formula & space group & system & method & remark & result \\
\hline
TaN & P6̄m2 & unsupported Ø 0.75 nm nanowire with [21̄1̄0] axial orientation, made, 12 atoms per unit cell, composition Ta₆N₆ & PBEsol on rescaled r2SCAN geometries & functionals differ widely on its moments & g(E_F), electronic density of states per atom at the Fermi level 0.581 states/(eV atom) \\
MoP & P-6m2 & free-standing 0.58 nm diameter [2-1-10] nanowire, 6 atoms per repeat, as Mo3P3 & PBEsol + non-self-consistent spin-orbit coupling on rescaled r2SCAN geometries & functionals differ widely on its moments; its moments gain little, and may vanish with more k-points & g(E_F), electronic density of states per atom at the Fermi level 0.637 states/(eV atom) \\
NiSi & Pnma & H atoms dispersed at random in the lattice interstices, 12.0 for every 100 atomic sites of the perfect crystal & LDA on PBEsol geometries & - & g(E_F), electronic density of states per atom at the Fermi level 0.31 states/(eV atom) \\
W & Im-3m & randomly placed interstitial C atoms, 3.0 per 100 lattice sites & PBEsol & - & g(E_F), electronic density of states per atom at the Fermi level 0.50 states/(eV atom) \\
Ru₂Si & Pnma & unsupported Ø 0.43 nm nanowire with [100] axial orientation, made, 6 atoms per unit cell, composition Ru₄Si₂ & r²SCAN & magnetic here, unlike the bulk, perhaps spuriously & g(E_F), electronic density of states per atom at the Fermi level 0.381 states/(eV atom) \\
W₅Si₃ & I4/mcm & vacancies created by randomly removing Si atoms, Si-site fraction 17%, overall site fraction 6.2/100 & PBEsol & - & g(E_F), electronic density of states per atom at the Fermi level 0.55 states/(eV atom) \\
Pt & Fm3̄m & isolated 1.8 nm thick (110) slab, 13 monolayers & r2SCAN on rescaled PBEsol geometries & - & g(E_F), electronic density of states per atom at the Fermi level 1.99 states/(eV atom) \\
Al3Zr & Pm-3m & randomly placed Al vacancies, 5.8 per 100 lattice sites, or 8% of the Al sites & LDA on PBEsol geometries & - & g(E_F), electronic density of states per atom at the Fermi level 0.31 states/(eV atom) \\
Mo & Im3̄m & isolated 1.18 nm thick (111) slab, 13 monolayers & r²SCAN & - & g(E_F), electronic density of states per atom at the Fermi level 0.629 states/(eV atom) \\
Ni₅Al₃ & Cmmm & vacancies created by randomly removing Al atoms, Al-site fraction 17%, overall site fraction 6.2/100 & r2SCAN on PBEsol geometries & - & g(E_F), electronic density of states per atom at the Fermi level 0.38 states/(eV atom) \\
CoSi₂ & Fm3̄m & isolated 1.74 nm thick (111) slab, 17 atomic planes, both surfaces truncated at the Si plane 1.53 Å above the next Si plane & r²SCAN & - & g(E_F), electronic density of states per atom at the Fermi level 0.321 states/(eV atom) \\
TiSi & Pnma & unsupported Ø 0.45 nm nanowire with [010] axial orientation, made, 4 atoms per unit cell, composition Ti₂Si₂ & r²SCAN & a lower magnetic state may have been missed; magnetic here, unlike the bulk, perhaps spuriously & g(E_F), electronic density of states per atom at the Fermi level 0.567 states/(eV atom) \\
non-crystalline PtAl & - & amorphized by a melt-quench cycle & r2SCAN on PBEsol geometries & a learned potential made the glass & total DOS per atom at the Fermi energy 0.28 states/(eV atom); energy above the P213 crystal 0.224 eV/atom \\
RhAl & Pm3̄m & ruthenium atoms randomly occupying rhodium lattice sites, Rh-site fraction 24%, overall site fraction 11.8/100 & PBEsol & - & g(E_F), electronic density of states per atom at the Fermi level 0.17 states/(eV atom) \\
WSi2 & I4/mmm & randomly placed W vacancies, 12.2 per 100 lattice sites, or 37% of the W sites & r2SCAN on PBEsol geometries & many defects may have changed form on relaxing; a cell changed shape, which a film might not allow & g(E_F), electronic density of states per atom at the Fermi level 0.20 states/(eV atom) \\
Os & P6₃/mmc & isolated 1.51 nm thick (0001) slab, 7 monolayers & RPBE on rescaled r2SCAN geometries & - & g(E_F), electronic density of states per atom at the Fermi level 0.960 states/(eV atom) \\